Calculated properties

Crystal	Symmetry	Theory	Result
FeGeNi14	#38	r2SCAN + spin-orbit coupling	magnetic anisotropy constant 0.19 MJ/m³; magnetic anisotropy energy 0.013 meV per magnetic atom; magnetic anisotropy field 0.57 T; magnetic hardness parameter 0.58; bound on the energy product 139 kJ/m³
Al3CoY2	#166	r2SCAN + spin-orbit coupling	magnetic anisotropy constant 0.012 MJ/m³; magnetic anisotropy energy 0.0082 meV per magnetic atom
GdHS	#187	r2SCAN + spin-orbit coupling	magnetic anisotropy constant 0.047 MJ/m³; magnetic anisotropy energy 0.014 meV per magnetic atom
K2MnSe2	#72	r2SCAN + spin-orbit coupling	magnetic anisotropy constant 0.0035 MJ/m³; magnetic anisotropy energy 0.0032 meV per magnetic atom
Fe8Co	I4/mmm	r2SCAN + spin-orbit coupling	magnetic anisotropy constant 0.052 MJ/m³; magnetic anisotropy energy 0.0038 meV per magnetic atom
Cr5Mn6Al	Cmmm	r2SCAN + spin-orbit coupling	magnetic anisotropy constant 0.038 MJ/m³; magnetic anisotropy energy 0.0037 meV per magnetic atom; magnetic anisotropy field 0.19 T; magnetic hardness parameter 0.44; bound on the energy product 47 kJ/m³
Fe4Mn	#69	r2SCAN + spin-orbit coupling	magnetic anisotropy constant 0.11 MJ/m³; magnetic anisotropy energy 0.0085 meV per magnetic atom
Co7Ir3	#38	r2SCAN + spin-orbit coupling	magnetic anisotropy constant 0.75 MJ/m³; magnetic anisotropy energy 0.080 meV per magnetic atom; magnetic anisotropy field 1.3 T; magnetic hardness parameter 0.66; bound on the energy product 427 kJ/m³